Relaxed structures from a DFT study of an O vacancy near the interface of monoclinic ZrO2(001) on amorphous SiO2

They can include metastable forms and reference structures, such as a clean host or a free molecule. Learned potentials proposed many of the starting structures, and made any amorphous part.

A periodic cell (O355Si78Zr100, charge +1, net moment 1 μB), relaxed in HSE06:
533
Lattice="11.6852 11.6515 0 -11.4247 11.6515 0 0 0 26.6745" pbc="T T T"
O -0.939 1.853 0.144
O 0.542 4.123 0.114
O -3.523 8.908 0.126
O 8 8.932 0.1
O -8.046 11.423 0.118
O 3.478 11.436 0.101
O -0.82 13.505 0.142
O 0.643 15.792 0.104
O 3.025 20.371 0.13
O 1.196 6.805 0.229
O 2.897 8.705 0.153
O 1.305 18.473 0.246
O 6.353 15.846 0.353
O -5.174 15.857 0.388
O 0.601 9.385 0.519
O 2.922 13.967 0.537
O 0.73 21.046 0.534
O -1.821 5.354 0.567
O -3.9 11.935 0.64
O 7.643 11.942 0.642
O -8.612 13.944 0.565
O -1.752 17.052 0.589
Zr -5.784 11.486 0.669
Zr 5.756 11.529 0.658
O -6.069 7.093 0.805
Zr -1.462 9.077 0.998
Zr 3.698 18.495 1.004
Zr -1.317 20.751 1.005
Zr 3.45 6.803 1.117
O 5.399 7.028 1.217
Zr 0.81 2.251 1.281
Zr -3.727 4.525 1.277
Zr 0.929 13.922 1.272
Zr -3.604 16.179 1.344
Zr -2.213 12.435 1.417
Zr 9.328 12.456 1.432
Zr -6.646 14.85 1.435
Zr 4.901 14.888 1.422
Zr 0.129 5.634 1.621
Zr -9.112 10.188 1.593
Zr 2.42 10.204 1.567
Zr 0.258 17.308 1.63
Zr -4.678 8.059 1.695
Zr 6.896 8.111 1.662
O 3.61 4.856 1.785
O -10.207 11.974 1.827
O 1.334 11.987 1.81
O 8.518 14.367 1.847
O 3.796 16.603 1.805
O -5.637 9.82 1.912
O 5.896 9.827 1.903
O -3.034 14.359 1.851
O -0.805 7.421 2.051
O -0.702 19.087 2.07
O -1.347 10.784 2.431
O 10.193 10.795 2.435
O -5.922 13.092 2.399
O 5.626 13.141 2.384
O -3.751 6.221 2.493
O 0.921 3.823 2.598
O -8.245 8.444 2.613
O 3.315 8.483 2.631
O 1.025 15.485 2.589
O -3.76 17.926 2.625
O -2.848 8.727 2.748
O 8.68 8.735 2.744
O -0.632 1.76 2.784
O 1.788 6.344 2.797
O -7.667 11.038 2.843
O 3.889 11.085 2.812
O -0.509 13.416 2.784
O -5.062 15.635 2.892
O 6.493 15.701 2.869
O 1.837 17.979 2.856
O -1.126 5.171 3.269
O 1.258 9.836 3.293
O -3.222 12.193 3.297
O 8.306 12.212 3.304
O -7.829 14.527 3.303
O 3.677 14.548 3.255
O -1.056 16.82 3.26
O 1.382 21.474 3.301
O -5.618 7.651 3.521
Zr 2.661 4.642 3.738
Zr -11.196 11.662 3.705
Zr 0.352 11.67 3.699
Zr -4.194 13.908 3.73
Zr 7.341 13.977 3.734
Zr -1.97 7.034 3.754
Zr -6.663 9.431 3.792
Zr 4.848 9.52 3.758
Zr 2.778 16.326 3.75
Zr -1.849 18.697 3.776
Zr -2.799 10.378 4.128
Zr 8.74 10.402 4.122
Zr -7.411 12.704 4.073
Zr 4.129 12.761 4.058
Zr -0.601 3.388 4.203
Zr -5.18 5.749 4.205
Zr 1.796 8.028 4.164
Zr -0.482 15.045 4.197
Zr 1.924 19.667 4.17
Zr -5.004 17.237 4.283
O 4.395 5.5 4.446
O 2.086 12.455 4.449
O -2.614 3.059 4.548
O 6.712 10.029 4.502
O -4.823 10.105 4.504
O -9.463 12.447 4.456
O 4.502 17.081 4.523
O -0.213 7.609 4.606
O -2.501 14.708 4.566
O -0.097 19.257 4.621
O 1.317 3.676 5.147
O -0.924 10.654 5.076
O 10.613 10.658 5.073
O -5.513 13.004 5.082
O 6.027 12.998 5.056
O 1.433 15.334 5.142
O -3.275 5.99 5.151
O -7.887 8.335 5.2
O 3.696 8.351 5.17
O -3.119 17.622 5.204
O -0.294 1.478 5.385
O 2.125 6.125 5.433
O -2.494 8.448 5.413
O -7.102 10.81 5.398
O 4.437 10.843 5.382
O -0.17 13.136 5.384
O 6.811 15.46 5.432
O -2.374 20.102 5.415
O -4.749 15.497 5.453
O 2.239 17.778 5.458
O 1.391 9.051 5.946
O -3.198 11.416 5.947
O 8.337 11.415 5.934
O 3.748 13.748 5.932
O -0.97 4.428 5.997
O 6.008 6.764 5.968
O -7.798 13.714 5.956
O -0.837 16.074 6.006
O 1.506 20.71 5.953
O -5.545 6.663 6.086
Zr 1.611 1.744 6.342
Zr 6.343 11.041 6.34
Zr 1.738 13.406 6.337
Zr -3 4.085 6.398
Zr 3.973 6.434 6.401
Zr -0.598 8.679 6.396
Zr -5.198 11.039 6.351
Zr -2.838 15.732 6.434
Zr 4.103 18.057 6.431
Zr -0.469 20.332 6.403
Zr -1.437 12.065 6.749
Zr 10.107 12.071 6.743
Zr 0.788 5.105 6.826
Zr -3.787 7.403 6.831
Zr -8.414 9.734 6.791
Zr 3.143 9.747 6.782
Zr -6.073 14.416 6.773
Zr 5.492 14.428 6.752
Zr 0.921 16.759 6.835
Zr -3.651 19.065 6.836
O -9.383 11.537 7.083
O 2.177 11.546 7.081
O 4.44 4.601 7.157
O -4.753 9.199 7.154
O 6.815 9.215 7.164
O -2.352 13.904 7.199
O 9.189 13.908 7.18
O 4.555 16.23 7.195
O -0.124 6.91 7.279
O 0 18.562 7.291
O -0.59 10.365 7.674
O -5.181 12.712 7.702
O 6.371 12.712 7.684
O -0.47 22.023 7.673
O 1.662 3.392 7.752
O -2.921 5.707 7.808
O -7.525 8.029 7.809
O 4.03 8.034 7.785
O 1.787 15.043 7.756
O -2.792 17.362 7.831
O 0.118 1.29 7.996
O -6.708 10.592 7.982
O 4.845 10.592 7.97
O 0.252 12.94 8
O -4.319 15.291 8.047
O 7.227 15.295 8.039
O 2.488 5.961 8.068
O -2.101 8.247 8.082
O 2.616 17.606 8.086
O -1.977 19.899 8.085
O 2.026 9.382 8.534
O 9.001 11.727 8.541
O 2.15 21.028 8.544
O -2.543 11.725 8.552
O -7.113 14.118 8.577
O 4.437 14.104 8.573
O -0.312 4.745 8.658
O -4.838 7.088 8.724
O 6.683 7.072 8.685
O -0.191 16.393 8.667
Zr -10.448 11.207 8.93
Zr 1.109 11.208 8.933
Zr 3.352 4.257 9.019
Zr -5.829 8.878 8.999
Zr 5.725 8.882 8.991
Zr -3.437 13.535 8.967
Zr 8.114 13.542 8.954
Zr 3.488 15.896 9.03
Zr -1.234 6.565 9.128
Zr -1.101 18.218 9.14
Zr -6.685 12.257 9.328
Zr 4.868 12.261 9.322
Zr 0.161 2.924 9.42
Zr -2.101 9.916 9.397
Zr 9.451 9.923 9.393
Zr 0.291 14.574 9.426
Zr -4.393 5.252 9.48
Zr 2.511 7.625 9.487
Zr -4.263 16.903 9.487
Zr 2.647 19.273 9.498
O -8.692 11.909 9.703
O 2.864 11.9 9.708
O -4.092 9.597 9.786
O 7.464 9.577 9.793
O -1.835 2.439 9.929
O -1.704 14.086 9.942
O -6.278 16.578 9.911
O 5.281 16.577 9.919
O 0.541 7.161 9.963
O 0.674 18.808 9.974
O -0.222 10.227 10.233
O -0.096 21.881 10.23
O 2.03 3.218 10.344
O -4.793 12.507 10.299
O 6.76 12.508 10.288
O -2.532 5.414 10.438
O -7.108 7.809 10.433
O 4.442 7.809 10.418
O 2.157 14.861 10.351
O -2.406 17.07 10.455
O 0.482 0.994 10.606
O -6.356 10.307 10.566
O 5.201 10.304 10.56
O 0.613 12.642 10.608
O -4.016 14.966 10.584
O 7.539 14.964 10.578
O 2.868 5.642 10.669
O 3.004 17.288 10.682
O -1.768 7.961 10.789
O -1.635 19.611 10.793
O 2.123 8.916 11.138
O -7.073 13.286 11.104
O 4.482 13.286 11.102
O 2.256 20.566 11.147
O -2.517 11.044 11.182
O 9.035 11.046 11.175
O -0.219 3.904 11.295
O -0.088 15.556 11.302
Zr -2.268 3.653 11.645
O -4.798 6.183 11.582
Zr -9.085 12.865 11.584
Zr 2.471 12.864 11.586
O -4.674 17.845 11.569
Zr 4.748 5.967 11.676
Zr -4.43 10.541 11.668
Zr 7.125 10.535 11.667
Zr -2.136 15.303 11.655
Zr 4.884 17.615 11.686
Zr 0.113 8.315 11.764
Zr -5.25 13.872 11.838
Zr 6.305 13.87 11.831
Zr 0.247 19.964 11.77
Zr -7.678 9.54 11.94
Zr 3.874 9.543 11.931
Zr -0.722 11.63 11.889
Zr 10.833 11.63 11.885
Zr 1.566 4.631 12.075
Zr 1.7 16.28 12.081
O -3.956 8.837 12.437
O 7.608 8.837 12.444
O -8.509 11.229 12.367
O 3.047 11.227 12.372
Zr -3.081 7.099 12.472
O -6.388 15.528 12.543
O 5.169 15.524 12.545
Zr -2.947 18.748 12.472
O 1.474 6.931 12.606
O 1.608 18.581 12.614
O -0.474 9.911 12.733
O -0.346 21.564 12.73
O 2.569 2.916 12.899
O -4.177 12.34 12.932
O 7.379 12.339 12.925
O -1.734 13.299 12.886
O 9.821 13.3 12.878
O 2.702 14.564 12.903
O -7.537 7.776 13.045
O 4.015 7.778 13.034
O -2.125 4.976 13.144
O -6.061 10.613 13.135
O 5.495 10.61 13.132
O -3.752 14.741 13.093
O 7.803 14.74 13.086
O -0.989 7.113 13.247
O -10.741 12.266 13.217
O 0.816 12.269 13.22
O -1.992 16.624 13.154
O -0.856 18.762 13.249
O 3.306 5.451 13.309
O 3.44 17.1 13.318
Si 2.73 6.942 13.621
O -6.63 13.259 13.646
O 4.926 13.255 13.644
Si -7.396 14.77 13.592
Si 4.162 14.765 13.594
Si 2.864 18.591 13.629
O 0.471 4.827 13.677
Si -3.136 13.368 13.708
Si 8.42 13.368 13.701
O 0.605 16.477 13.684
Si -0.885 5.62 13.989
Si -0.751 17.27 13.994
O 1.59 9.879 14.307
Si -6.377 11.713 14.28
Si 5.181 11.71 14.278
O 1.719 21.526 14.306
O -3.404 7.005 14.45
O -3.268 18.652 14.45
Si -10.738 11.336 14.529
Si 0.82 11.339 14.532
O 2.307 7.463 15.095
O -0.683 11.063 15.119
O 10.868 11.06 15.114
O -7.634 11.168 15.091
O 3.928 11.164 15.095
O -7.479 15.218 15.095
O 4.08 15.213 15.097
O 2.437 19.112 15.103
O -3.226 13.344 15.331
O 8.332 13.345 15.323
O -5.288 11.908 15.442
O 6.272 11.907 15.437
O -1.048 5.401 15.586
Si 1.637 8.859 15.583
O -0.911 17.056 15.592
Si 1.766 20.509 15.584
O -2.473 9.145 15.669
O 9.078 9.143 15.671
O -9.931 12 15.785
O 1.63 12.003 15.786
Si -3.228 7.71 15.878
Si -3.095 19.356 15.879
O 0.106 8.725 16.06
Si -1.091 9.834 16.106
O 0.233 20.373 16.058
Si -0.963 21.483 16.104
Si -8.635 11.191 16.34
Si 2.924 11.191 16.342
Si -4.533 13.041 16.296
Si 7.027 13.04 16.291
O -4.675 7.923 16.539
O 6.88 7.907 16.538
O -5.43 14.389 16.518
O 6.131 14.388 16.517
Si -6.822 15.24 16.558
Si 4.738 15.239 16.559
O -9.037 9.65 16.698
O 2.52 9.649 16.698
O 4.755 5.155 16.901
O 4.887 16.806 16.901
Si -1.191 5.857 17.13
O -2.42 6.898 17.051
Si -1.055 17.511 17.135
O -2.284 18.551 17.055
O -7.93 14.59 17.525
O 3.632 14.589 17.528
O 0.177 6.57 17.612
O -1.212 10.411 17.592
O 10.346 10.412 17.589
O -8.007 11.944 17.607
O 3.549 11.942 17.611
O 0.314 18.223 17.62
O -6.908 7.732 17.72
O 4.643 7.734 17.71
O -4.21 12.407 17.745
O 7.353 12.405 17.738
Si -5.411 8.365 17.889
Si 6.141 8.365 17.881
Si 4.22 6.194 18.029
O -5.2 9.957 17.998
O 6.361 9.956 17.976
Si 4.356 17.841 18.035
O -1.428 4.691 18.272
O 2.639 6.088 18.255
O -1.292 16.342 18.274
O 2.776 17.734 18.267
Si -8.352 13.315 18.404
Si 3.208 13.315 18.407
O 1.503 1.664 18.748
Si -4.478 11.173 18.788
Si 7.08 11.167 18.776
O 1.638 13.321 18.752
Si 1.189 6.432 18.856
Si 1.325 18.083 18.865
Si 10.137 10.705 19.149
Si -1.419 10.709 19.152
O -4.861 7.743 19.294
O 6.681 7.753 19.295
O 4.993 5.726 19.365
O -3.022 10.806 19.422
O 8.533 10.798 19.416
O 5.136 17.369 19.365
O -0.631 12.067 19.515
O 10.92 12.064 19.517
O 1.255 7.803 19.689
O -7.431 13.374 19.711
O 4.131 13.373 19.713
O 1.394 19.454 19.697
Si -0.754 4.404 19.752
O 0.624 5.258 19.815
Si -0.622 16.057 19.755
O 0.754 16.912 19.824
Si 0.385 1.471 19.907
O 6.014 11.508 19.941
Si 0.519 13.124 19.91
O -0.738 9.526 20.032
O -5.538 11.52 19.957
O -0.604 21.173 20.026
O -0.39 2.869 20.051
O -0.257 14.522 20.059
Si -5.376 6.479 20.157
Si 6.165 6.489 20.156
O -4.139 5.489 20.402
O -4.022 17.151 20.399
O -9.73 10.201 20.522
O 1.825 10.199 20.516
Si 0.705 9.016 20.573
Si 0.838 20.668 20.575
Si 4.969 12.449 20.728
Si -6.591 12.461 20.734
O -1.725 4.839 20.975
O -1.603 16.494 20.971
O -10.244 12.637 21.257
O 1.316 12.634 21.257
Si -3.185 5.013 21.612
O -6.039 6.873 21.592
O 5.499 6.885 21.59
Si -9.34 11.326 21.636
Si 2.22 11.32 21.631
O 3.822 11.64 21.58
O -7.738 11.651 21.588
O -5.629 13.436 21.577
O 5.94 13.411 21.578
Si -3.062 16.684 21.607
O 0.553 8.579 22.132
O -6.186 15.924 22.115
O 5.389 15.908 22.092
O 0.677 20.234 22.134
O -3.67 15.279 22.207
O 7.899 15.25 22.2
Si -5.176 14.702 22.446
Si 6.389 14.683 22.437
Si 5.081 5.779 22.694
Si 5.215 17.409 22.681
O -3.059 17.87 22.741
O -3.195 6.181 22.763
O -9.804 10.697 23.083
O 1.764 10.69 23.079
O 3.721 17.528 23.228
O 3.61 5.92 23.291
Si 0.791 9.426 23.487
Si 0.905 21.085 23.488
O -5.489 5.904 23.96
O -5.352 14.161 23.973
O 6.195 14.16 23.969
O -5.341 17.583 23.954
Si -3.936 18.34 24.034
Si -4.072 6.639 24.062
O -0.624 9.926 24.066
O -0.518 21.582 24.053
O -4.308 8.214 24.32
O 7.231 8.265 24.283
O -1.198 12.365 24.436
O 10.382 12.377 24.437
O -0.136 3.005 24.52
O 1.767 4.774 24.537
O -0.084 14.67 24.521
O 1.843 16.387 24.474
O -3.143 10.469 24.564
O 8.399 10.52 24.558
Si 3.288 5.244 24.735
O 1.384 8.491 24.671
O -7.866 13.124 24.694
O 3.675 13.119 24.673
Si 3.362 16.864 24.666
O 1.486 20.152 24.679
O -0.739 5.513 24.859
Si -1.627 10.863 24.889
Si 9.924 10.882 24.885
O -0.637 17.19 24.877
Si -6.585 14.118 24.993
Si 4.95 14.117 24.974
O 4.286 15.578 25.043
O -7.231 15.586 25.073
Si 0.374 4.397 25.177
Si 0.46 16.053 25.167
Si -0.325 1.631 25.304
Si 7.379 9.514 25.322
Si -0.226 13.286 25.295
O -3.31 6.062 25.378
Si -4.157 9.469 25.35
O -3.194 17.784 25.364
O 1.272 12.738 25.744
O -5.488 10.266 25.772
O 6.046 10.3 25.76
O -10.262 12.719 25.774
O 3.589 17.903 25.83
Si -1.772 6.245 25.859
O 3.562 6.258 25.914
Si -1.668 17.929 25.872
O -1.322 7.755 26.099
Si -8.629 12.753 26.078
Si 2.902 12.768 26.058
O -1.203 19.435 26.114
Si 1.41 8.291 26.269
Si 1.528 19.95 26.277
O 5.383 13.516 26.438
O -1.494 10.851 26.511
O 10.051 10.86 26.508
O -6.147 13.515 26.453
